Computed values

| Formula | Space group | Method | Product of resistivity and electron mean free path along the least favourable axis [×10⁻¹⁶ Ω m²] |
|---|---|---|---|
| Ir1 V7 | I4/mmm | r2SCAN meta-GGA | 12.7 |